Computed values

r²SCAN gives an Er2Ir2Al(001) slab (Immm) a H adsorption energy (r2SCAN) of -0.48 eV, a CH3 adsorption energy using the regularized-restored SCAN (r²SCAN) functional of 0.03 eV and a r2SCAN adsorption energy of H relative to that of CH3 of -0.51 eV.

r²SCAN gives NdNiAl (P-62m) a H adsorption energy (r2SCAN) of -0.89 eV, a CH3 adsorption energy using the regularized-restored SCAN (r²SCAN) functional of 0.05 eV and a r2SCAN adsorption energy of H relative to that of CH3 of -0.94 eV.

r²SCAN predicts that a CsCl-type MgRh(110) slab has a H adsorption energy (r2SCAN) of -1.02 eV, a S adsorption energy (r2SCAN) of -2.431 eV and an E_ads(H) − E_ads(S) (r2SCAN) of 1.41 eV.

r²SCAN predicts that an ordered Ta0.5Nb0.5(110) slab (Pm-3m) (slab: large) has a H adsorption energy (r2SCAN) of -1.11 eV, a S adsorption energy (r2SCAN) of -3.49 eV and an E_ads(H) − E_ads(S) (r2SCAN) of 2.38 eV.

r²SCAN gives Zr4BN2 (Cmcm) a H adsorption energy (r2SCAN) of -1.44 eV.

r²SCAN predicts that a hexagonal PtPb(10-10) slab has a H adsorption energy (r2SCAN) of -0.38 eV, a S adsorption energy (r2SCAN) of -0.47 eV and an E_ads(H) − E_ads(S) (r2SCAN) of 0.09 eV.

r²SCAN gives a Sr2CeIrO6(001) slab (P21/c) a H adsorption energy (r2SCAN) of -0.651 eV, a CO adsorption energy using the regularized-restored SCAN (r²SCAN) functional of -2.83 eV and a r2SCAN adsorption energy of H relative to that of CO of 2.18 eV.

r²SCAN gives a Pd20Zn3P6(111) slab (Fm-3m) (slab: large) a H adsorption energy (r2SCAN) of -0.36 eV, a S adsorption energy (r2SCAN) of -1.593 eV and an E_ads(H) − E_ads(S) (r2SCAN) of 1.24 eV.

r²SCAN gives a TiAuAl(0001) slab (P63/mmc) a H adsorption energy (r2SCAN) of -0.05 eV, a S adsorption energy (r2SCAN) of -2.66 eV and an E_ads(H) − E_ads(S) (r2SCAN) of 2.61 eV.

r²SCAN gives an orthorhombic perovskite CaIrO3(010) slab a H adsorption energy (r2SCAN) of -0.85 eV, a CH3 adsorption energy using the regularized-restored SCAN (r²SCAN) functional of -0.01 eV and a r2SCAN adsorption energy of H relative to that of CH3 of -0.84 eV.

r²SCAN predicts that a D03 LaMg3(110) slab has a H adsorption energy (r2SCAN) of -0.80 eV, a S adsorption energy (r2SCAN) of -3.76 eV and an E_ads(H) − E_ads(S) (r2SCAN) of 2.97 eV.

r²SCAN predicts that an Y2Ni4GeP3(103) slab (P4mm) has a H adsorption energy (r2SCAN) of -0.05 eV, a S adsorption energy (r2SCAN) of -1.913 eV and an E_ads(H) − E_ads(S) (r2SCAN) of 1.86 eV.

r²SCAN gives an AlIr2O6(10-10) slab (P321) a H adsorption energy (r2SCAN) of -1.49 eV, a CH3 adsorption energy using the regularized-restored SCAN (r²SCAN) functional of -0.23 eV and a r2SCAN adsorption energy of H relative to that of CH3 of -1.25 eV.

r²SCAN predicts that a Nb21S8(110) slab (I4/m) has a H adsorption energy (r2SCAN) of -1.35 eV.

r²SCAN predicts that a Ta2AlC MAX phase(11-20) slab (P63/mmc) has a H adsorption energy (r2SCAN) of -1.35 eV.

r²SCAN predicts that a Li3Mo15Se19(100) slab (P21/m) has a H adsorption energy (r2SCAN) of 0.13 eV.